HSE06 hybrid DFT run on Ca2FeN2 (space group C2/m, monoclinic) (remark: not the ground state; doubtful) finished: calculated E_gap = 0.6 eV
HSE06 hybrid DFT run on Cd2Sn3O8 (space group C2/m, monoclinic) finished: formation energy from the elements = -1.5 eV atom⁻¹
GGA-PBEsol run on RhCuAs (space group F-43m, cubic) finished: bulk modulus B = 164 GPa
DFT-LDA run on Ru3Al5 (space group Pmm2, orthorhombic) finished: density of states within about 0.2 eV of the Fermi energy = 0.828 states/eV per atom